Computed values

Crystal & Symmetry & Case & Functional & Remark & Formation energy [eV] \\
\hline
Sr3Al2SnO9 & P-3m1, no. 164 & neutral vacancy on the aluminum sublattice, 45-site supercell, all Δμ = 0 relative to the elemental phases & HSE06 & doubtful: it includes the strain energy of another functional's geometry & 15.32 \\
BaSc2HfO6 & Pmc21, no. 26 & neutral antisite scandium on the barium sublattice, 40-site supercell, all Δμ = 0 relative to the elemental phases & r2SCAN & - & 0.50 \\
BaPt2Ga2 & P4/nmm, no. 129 & neutral vacancy on the barium sublattice, 30-site supercell, all Δμ = 0 relative to the elemental phases & r2SCAN & - & 3.45 \\
SrCaSiO4 & P21/m, no. 11 & neutral vacancy on the silicon sublattice, 28-site supercell, all Δμ = 0 relative to the elemental phases & r2SCAN & - & 12.04 \\
V6RhGa & Pm-3, no. 200 & neutral vacancy on the vanadium sublattice, 32-site supercell, all Δμ = 0 relative to the elemental phases & HSE06 & doubtful: it includes the strain energy of another functional's geometry & 2.89 \\
ScAu2Al & Fm-3m & neutral Al-on-Sc antisite, 32-atom cell, from the pure elements & mBEEF & doubtful: it includes the strain energy of another functional's geometry & 1.78 \\
Pb5SnS6 & C2/m, no. 12 & neutral vacancy on the lead sublattice (site 3 of 3), 36-site supercell, all Δμ = 0 relative to the elemental phases & r2SCAN & doubtful & 1.76 \\
HfAuAl & P63/mmc, no. 194 & neutral gold self-interstitial, 36-site supercell, all Δμ = 0 relative to the elemental phases & BEEF-vdW & doubtful: it includes the strain energy of another functional's geometry & 3.59 \\
YTi3Pd12 & P4/mmm & neutral Pd vacancy (site 5 of 5), 32-atom cell, from the pure elements & PET-OMat-S (machine-learned potential) & - & 2.19 \\
Au3Ag7In2 & P3m1 & neutral Ag vacancy (site 5 of 7), 48-atom cell, from the pure elements & PET-MAD-S 1.6 (machine-learned potential) & - & 0.78 \\
Sn2Ge3SiN8 & R3m & neutral H interstitial, 28-atom cell, from the pure elements & PBEsol & - & 1.21 \\
Ba2Cu4GeSb3 & P-4m2 & neutral Cu vacancy (site 1 of 3), 30-atom cell, from the pure elements & r2SCAN & - & 0.30 \\
ScAuIn & P-62m, no. 189 & neutral vacancy on the scandium sublattice, 27-site supercell, all Δμ = 0 relative to the elemental phases & r2SCAN & - & 2.39 \\
Zr6MnIn2 & P-62m, no. 189 & neutral vacancy on the zirconium sublattice (14-fold site), 27-site supercell, all Δμ = 0 relative to the elemental phases & MACE-MPA-0 (machine-learned potential) & - & 2.70 \\
Mg3Zn3S5Se & Cm & neutral Zn-on-Mg antisite (next to 4 S), 36-atom cell, from the pure elements & r2SCAN & - & 1.38 \\
Pt9In2Bi & P4/mmm, no. 123 & neutral antisite bismuth on the indium sublattice, 24-site supercell, all Δμ = 0 relative to the elemental phases & PBEsol & - & 1.68 \\
In5AlN2As4 & P3m1, no. 156 & neutral vacancy on the nitrogen sublattice (4-fold site), 36-site supercell, all Δμ = 0 relative to the elemental phases & r2SCAN & - & -0.15 \\
La2Ru3CoGa4 & P-4m2, no. 115 & neutral lanthanum self-interstitial, 30-site supercell, all Δμ = 0 relative to the elemental phases & PET-OMat-S (machine-learned potential) & - & 3.03 \\
BaIrGa6 & P4/mmm & neutral Ga vacancy (next to 5 Ga), 32-atom cell, from the pure elements & r2SCAN+SOC & doubtful: it includes the strain energy of another functional's geometry & 1.25 \\
SrI4 & P-1, no. 2 & neutral iodine self-interstitial, supercell of 30 atoms, under iodine-rich conditions & r2SCAN+D4 & doubtful: it includes the strain energy of another functional's geometry & 0.53 \\
Hf2VS3Se3 & P1 & neutral Se vacancy (site 2 of 3), 36-atom cell, from the pure elements & SevenNet-l3i5 (machine-learned potential) & doubtful: it includes the strain energy of another functional's geometry & 0.75 \\
Rb2Zn2OS2 & C2/m, no. 12 & neutral oxygen self-interstitial, 28-site supercell, all Δμ = 0 relative to the elemental phases & HSE06 & - & -0.50 \\
Rh4NiSi2 & R-3m, no. 166 & neutral vacancy on the rhodium sublattice (5-fold site), 28-site supercell, all Δμ = 0 relative to the elemental phases & r2SCAN+rVV10 & - & 0.55 \\
Ge3Si2 & I41/amd, no. 141 & neutral vacancy on the germanium sublattice (next to 4 Ge), supercell of 30 atoms, under silicon-rich conditions & r2SCAN & - & 3.10 \\
TiWRh3Co3 & P-4m2, no. 115 & neutral antisite rhodium on the titanium sublattice, 32-site supercell, all Δμ = 0 relative to the elemental phases & r2SCAN+rVV10 & - & 3.43 \\
Mo2Ru4CuAl & R-3m, no. 166 & neutral vacancy on the molybdenum sublattice, 32-site supercell, all Δμ = 0 relative to the elemental phases & HSE06 & doubtful: it includes the strain energy of another functional's geometry & 4.38 \\
CuGe & P63/mmc & neutral Cu vacancy, 32-atom cell, Ge-rich & HSE06 & doubtful: it includes the strain energy of another functional's geometry & 0.88 \\
Sr2Ti2O5 & P4/mmm & neutral Sr vacancy (8-fold site), 36-atom cell, from the pure elements & r2SCAN+SOC & doubtful: it includes the strain energy of another functional's geometry & 3.55 \\
Mg2Zn5S7 & R3m & neutral Zn vacancy (site 1 of 5), 42-atom cell, from the pure elements & PBEsol & doubtful & 4.45 \\
Zr4VC2N3 & Imm2, no. 44 & neutral vacancy on the zirconium sublattice (site 3 of 4), 30-site supercell, all Δμ = 0 relative to the elemental phases & r2SCAN & - & 4.00 \\
Mg2YAg & F-43m & neutral Ag vacancy, 32-atom cell, from the pure elements & PBEsol & - & 1.81 \\
NbMo2ReS8 & Imm2, no. 44 & neutral niobium self-interstitial, 24-site supercell, all Δμ = 0 relative to the elemental phases & MS0 & doubtful: it includes the strain energy of another functional's geometry & 0.88 \\